{"formula": "K-phase YSiO2N", "sg": "C2/c", "xc": "r²SCAN", "C46 [GPa]": 4.3}